Calculated properties

crystal; space group; case; functional; remark; result
MnAuZn6; P4/mmm; -; DFT-PBEsol; -; "DOS within ~0.4 eV of EF 0.343 states/eV per atom; largest local magnetic moment (spin contribution) 3.014 μ_B"
TiMoC2; R3m, rhombohedral; Si_C center (site 2 of 2), 12.5% Si; DFT-HSE06; -; DOS within ~0.4 eV of EF 0.089 states/eV per atom
SrLa5In6; Immm, orthorhombic; neutral La_In center (next to 6 In, 6 La and 2 Sr), 24-atom cell; DFT-PBEsol; -; DOS within ~0.4 eV of EF 0.849 states/eV per atom
Sn3Ge11; R3m; -; rSCAN; -; DOS within ~0.4 eV of EF 0.046 states/eV per atom
ScOsGe; P-62m; As substituting for Ge (next to 6 Os and 3 Sc), 1 in 9; LAK; -; DOS within ~0.4 eV of EF 0.286 states/eV per atom
Cu12AlGe3; Im-3m, cubic; -; WC; -; DOS within ~0.4 eV of EF 0.314 states/eV per atom
Ni10Al2SeS3; Amm2, orthorhombic; -; r2SCAN+rVV10; -; "DOS within ~0.4 eV of EF 0.515 states/eV per atom; enthalpy of mixing ΔH_mix from the I4/mmm end members Ni5AlSe2 and Ni5AlS2 -0.712 meV per atom"
Hf6In5Sb; Cmmm, orthorhombic; Tl_In center (site 2 of 3), 1 in 15; DFT-r2SCAN; -; DOS within ~0.4 eV of EF 0.543 states/eV per atom
La2CuZn4Al3; P-4m2, tetragonal; -; DFT-r2SCAN; -; DOS within ~0.4 eV of EF 0.457 states/eV per atom
SrPdAuAsSb; P4/nmm, tetragonal; -; r2SCAN+SOC; -; DOS within ~0.4 eV of EF 0.396 states/eV per atom
Pt5AlSn; P4/mmm, tetragonal; -; AM05; -; DOS within ~0.4 eV of EF 0.523 states/eV per atom
Ti5Nb3C2N6; Pm, monoclinic; Sn_Nb center (next to 1 C and 5 N), 1 in 6; r2SCAN+SOC; -; DOS within ~0.4 eV of EF 0.406 states/eV per atom
NbAu2Ag; Cm, monoclinic; -; DFT-HSE06; -; DOS within ~0.4 eV of EF 0.467 states/eV per atom
Ta2W2S3Se5; P3m1, trigonal; neutral v_W center (site 2 of 2), 48-atom cell; r2SCAN+rVV10; -; DOS within ~0.4 eV of EF 0.470 states/eV per atom
La5SiTe4; I4/m; Ba substituting for La (next to 2 Si and 4 Te), 1 in 20; DFT-HSE06; -; DOS within ~0.4 eV of EF 0.432 states/eV per atom
L21 ScPd2Al; -; -; r2SCAN+SOC; -; DOS within ~0.4 eV of EF 0.478 states/eV per atom
Pt2Cu3; Pm, monoclinic; -; DFT-r2SCAN; -; DOS within ~0.4 eV of EF 0.527 states/eV per atom
Pt4Cu3Sn; I4/mmm, tetragonal; neutral N_i center, 32-atom cell; DFT-HSE06; -; DOS within ~0.4 eV of EF 0.276 states/eV per atom
Mg4Rh3Ni; R-3m, rhombohedral; -; r2SCAN+rVV10; -; DOS within ~0.4 eV of EF 0.509 states/eV per atom
Hf2Zr2Al3; P6/mmm, hexagonal; Ti_Zr center, 1 in 12; DFT-PBEsol; -; DOS within ~0.4 eV of EF 0.593 states/eV per atom
D022 NbAl3; I4/mmm, tetragonal; Au_Nb center, 1 in 9; DFT-HSE06; -; DOS within ~0.4 eV of EF 0.154 states/eV per atom
Ti4NbAl11; P4mm, tetragonal; -; DFT (LDA); -; DOS within ~0.4 eV of EF 0.444 states/eV per atom
ScIn2Te4; C2/m; -; r2SCAN+rVV10; -; DOS within ~0.4 eV of EF 0.437 states/eV per atom
TiCrC; R3m, rhombohedral; neutral v_Cr center, 36-atom cell; DFT-r2SCAN; -; DOS within ~0.4 eV of EF 0.751 states/eV per atom
gamma-Nb4N3; -; Sc_Nb center (4-fold site), 1 in 20; DFT-PBEsol; -; DOS within ~0.4 eV of EF 0.429 states/eV per atom
SrAg2Si2; I4/mmm, tetragonal; Y_Sr center, 1 in 5; DFT-PBEsol; -; DOS within ~0.4 eV of EF 0.296 states/eV per atom
Zr4Ru7Si6; Im-3m, cubic; -; r2SCAN+D3(BJ); -; DOS within ~0.4 eV of EF 0.590 states/eV per atom
La8Si5As; I-4, tetragonal; neutral Xe_i center, 28-atom cell; DFT-HSE06; -; DOS within ~0.4 eV of EF 0.582 states/eV per atom
Ag14GaSn; Amm2, orthorhombic; neutral v_Ag center (site 1 of 7), 32-atom cell; DFT-r2SCAN; -; DOS within ~0.4 eV of EF 0.289 states/eV per atom
SnGe6; Imm2; As substituting for Ge (site 2 of 7), 1 in 24; DFT-PBEsol; doubtful: it relaxed to a cell whose proportions differ from the given one's by over 8%; DOS within ~0.4 eV of EF 0.162 states/eV per atom
La2Y4Sn3O2; I4/mmm, tetragonal; neutral v_O center, 33-atom cell; DFT-r2SCAN; doubtful: the average over energy may be far from the value at the Fermi level itself, and can even change the other way; DOS within ~0.4 eV of EF 0.593 states/eV per atom
BaMnRhP2; I-4m2, tetragonal; Co_Mn center, 1 in 5; DFT-PBEsol; -; DOS within ~0.4 eV of EF 0.509 states/eV per atom